Q: What does r2SCAN on HSE06 geometries give for Na replacing Mg next to a Mg vacancy in rock-salt MgO (charge +1, spin 2, about C2v symmetry, nucleus: O with 6 Mg at 2.07 to 2.14 Å, 5.01 Å from the atom with the most spin, mean of 4 alike)?
A: The quadrupole coupling eQVzz/h of ¹⁷O is -0.72 MHz and the net spin on the atom (in its Voronoi cell) is 0.039 electrons.

Task: estimate the r2SCAN on HSE06 geometries result for C replacing O next to Ti replacing Hf in polar orthorhombic HfO₂ (Pca2₁, no. 29) (charge +1, spin 1/2, on the O site with 3 Hf at a mean 2.10 Å, about C1 symmetry, nucleus: O with 3 Hf at 2.12 to 2.22 Å and 1 Ti at 2.19 Å, 2.91 Å from the atom with the most spin) (remark: this charge is never the stable one; the electron may be partly the host's own).
Answer: quadrupole coupling eQVzz/h of ¹⁷O -1.60 MHz and net spin on the atom (in its Voronoi cell) 0.017 electrons

Q: What does r2SCAN on HSE06 geometries give for Tc replacing Si in quartz (SiO₂) (P3₂21, no. 154) (charge 0, spin 1/2, about C2 symmetry, nucleus: O with 1 Si at 1.62 Å and 1 Tc at 1.85 Å, 1.85 Å from the atom with the most spin, mean of 2 alike) (remark: the ground state is unsure)?
A: The quadrupole coupling eQVzz/h of ¹⁷O is -4.06 MHz and the net spin on the atom (in its Voronoi cell) is 0.064 electrons.

Task: estimate the r2SCAN on HSE06 geometries result for W replacing Zr in m-ZrO₂ (charge -1, spin 3/2, about C1 symmetry, nucleus: O with 2 Zr at 2.03 to 2.08 Å and 1 W at 2.06 Å, 2.06 Å from the atom with the most spin).
Answer: quadrupole coupling eQVzz/h of ¹⁷O -1.37 MHz and net spin on the atom (in its Voronoi cell) 0.087 electrons